Simulation summary

With harmonic transition-state theory on optB88-vdW//rev-vdW-DF2, we obtain for the reaction Al(C2H5)3Br* + ZrBr3* → Al(C2H5)2Br* + Zr(C2H5)Br3* on Al-terminated D023-ZrAl3(110) (remark: the same calculation in rev-vdW-DF2 missed its lab check on barriers) a log10 of the forward rate constant in s⁻¹ (200 °C, per site at unit coverages) of 8.7, a log10 of the forward rate constant in s⁻¹ (300 °C, per site at unit coverages) of 9.3, a log10 of the forward rate constant in s⁻¹ (400 °C, per site at unit coverages) of 9.7 and a log10 of the backward rate constant in s⁻¹ (300 °C, per site at unit coverages) of 2.6.
Calculations on gaseous CoF(CO)3 (name: tricarbonylfluorocobalt) with G0W0@ωB97X-D3(BJ)//ωB97X-D3(BJ) (remark: not checked against measurements; a ground state's spin is unsure) yield a binding energy of occupied level 7 (counted from the highest, with levels of like energy grouped) of 13.1 eV, a binding energy of occupied level 8 (counted from the highest, with levels of like energy grouped) of 13.5 eV, a binding energy of occupied level 9 (counted from the highest, with levels of like energy grouped) of 15.5 eV, a binding energy of occupied level 10 (counted from the highest, with levels of like energy grouped) of 15.9 eV, a binding energy of occupied level 11 (counted from the highest, with levels of like energy grouped) of 17.1 eV and a binding energy of occupied level 12 (counted from the highest, with levels of like energy grouped) of 17.4 eV.
Calculations on the splitting of surface-bound SiBr₂N(CH₃)₂ into surface-bound SiBrN(CH₃)₂ and one bromine adatom on the silicon/titanium-terminated (131) face of C54 TiSi₂ (a-axis shortest, c-axis longest) with harmonic transition-state theory on optB88-vdW//rev-vdW-DF2 (remark: the same calculation in rev-vdW-DF2 missed its lab check on barriers; a bond is so stretched that an adsorbate may be little more than its pieces; the path may not begin at the reactant's pose) yield a log10 of the forward rate constant in s⁻¹ (200 °C) of 10.9, a log10 of the forward rate constant in s⁻¹ (300 °C) of 10.9 and a log10 of the forward rate constant in s⁻¹ (400 °C) of 10.9.
Calculations on a 5-layer stack of H-MoTe2 in AbA BcB CaC BcB AbA stacking (stacking listed bottom to top, anions in uppercase) with rev-vdW-DF2 with spin-orbit coupling (remark: not checked against measurements) yield a conduction band minimum relative to the vacuum above (at 0.63 of the way from Γ to K) of -4.078 eV, a share of the conduction band minimum on layer 1 from the bottom of 14 %, a share of the conduction band minimum on layer 2 from the bottom of 24 %, a share of the conduction band minimum on layer 3 from the bottom of 22 %, a share of the conduction band minimum on layer 4 from the bottom of 24 % and a share of the conduction band minimum on layer 5 from the bottom of 14 %.